Calculated properties

Formula & Case & Method & Remark & Result \\
\hline
isolated neutral Sb–Ir diatomic system & most stable electronic state found within the spin-unrestricted approach & scalar-relativistic ωB97M-V & unlike r2SCAN's & net number of unpaired electrons at 0.6 Å 2; net number of unpaired electrons at 2.2 Å 2 \\
isolated neutral S–La diatomic system & most stable electronic state found within the spin-unrestricted approach & scalar-relativistic r2SCAN & spin-contaminated, so the true ground state's may differ & net number of unpaired electrons at 0.3 Å 3; net number of unpaired electrons at 1.4 Å 1; net number of unpaired electrons at 1.5 Å 1 \\
isolated neutral C–Br diatomic system & most stable electronic state found within the spin-unrestricted approach & scalar-relativistic r2SCAN & - & net number of unpaired electrons at 1.5 Å 1; net number of unpaired electrons at 1.6 Å 1 \\
isolated neutral Fe–La diatomic system & most stable electronic state found within the spin-unrestricted approach & scalar-relativistic r2SCAN & spin-contaminated, so the true ground state's may differ & net number of unpaired electrons at 2 Å 1 \\